DFT results

At the SevenNet-l3i5 (machine-learned potential) level, Sn<sub>3</sub>CuAu<sub>2</sub> (R-3c, no. 167) shows a shear modulus (Hill average) of 16.46 GPa, a Young's modulus (Hill average) of 46.01 GPa, an elastic constant C11 of 90.95 GPa, an elastic constant C12 of 66.92 GPa, an elastic constant C13 of 61.43 GPa and an elastic constant C33 of 114.5 GPa.
At the PET-MAD-S 1.6 (machine-learned potential) level, Zr<sub>2</sub>WAl (P4/mmm, no. 123) (in the Ti<sub>2</sub>WAl lattice) shows a shear modulus (Hill average) of 55.76 GPa, a Young's modulus (Hill average) of 153.6 GPa, an elastic constant C11 of 272.9 GPa, an elastic constant C12 of 186.8 GPa, an elastic constant C13 of 188.7 GPa and an elastic constant C33 of 217.8 GPa.
At the PET-OMat-S (machine-learned potential) level, In<sub>2</sub>Al<sub>4</sub>N<sub>5</sub>As (P3m1, no. 156) shows a shear modulus (Hill average) of 47.53 GPa, a Young's modulus (Hill average) of 127.0 GPa, an elastic constant C11 of 198.8 GPa, an elastic constant C12 of 89.32 GPa, an elastic constant C13 of 84.79 GPa and an elastic constant C33 of 245.8 GPa.
At the MACE-MPA-0 (machine-learned potential) level, La6AsP4Bi (C2/m) shows a shear modulus (Hill average) of 40.93 GPa, a Young's modulus (Hill average) of 101.0 GPa, a Poisson's ratio (Hill average) of 0.234, a longitudinal speed of sound in a polycrystal of 4.495 km/s, a transverse speed of sound in a polycrystal of 2.649 km/s and an elastic Debye temperature of 283.0 K.
According to MACE-MPA-0 (machine-learned potential), SrIrIn (Pnma, no. 62) has a shear modulus (Hill average) of 23.98 GPa, a Young's modulus (Hill average) of 63.97 GPa, a Poisson's ratio (Hill average) of 0.334, a longitudinal speed of sound in a polycrystal of 3.286 km/s, a transverse speed of sound in a polycrystal of 1.641 km/s and an elastic Debye temperature of 188.6 K.
At the MACE-MPA-0 (machine-learned potential) level, ZrNb<sub>3</sub>CrN<sub>5</sub> (R3m, no. 160) shows a shear modulus (Hill average) of 90.80 GPa, a Young's modulus (Hill average) of 245.8 GPa, an elastic constant C11 of 394.8 GPa, an elastic constant C12 of 207.5 GPa, an elastic constant C13 of 239.1 GPa and an elastic constant C33 of 356.8 GPa.
At the PET-OMat-S (machine-learned potential) level, CuSnBi (Fddd, no. 70) shows a shear modulus (Hill average) of 9.38 GPa, a Young's modulus (Hill average) of 26.70 GPa, a Poisson's ratio (Hill average) of 0.423, a longitudinal speed of sound in a polycrystal of 2.746 km/s, a transverse speed of sound in a polycrystal of 1.005 km/s and an elastic Debye temperature of 119.0 K.
At the PET-OMAD-S (machine-learned potential) level, ordered SnS0.25Se0.25Te0.5 (Cmmm, #65) shows a shear modulus (Hill average) of 21.12 GPa, a Young's modulus (Hill average) of 55.40 GPa, a Poisson's ratio (Hill average) of 0.312, a longitudinal speed of sound in a polycrystal of 3.536 km/s, a transverse speed of sound in a polycrystal of 1.849 km/s and an elastic Debye temperature of 202.2 K.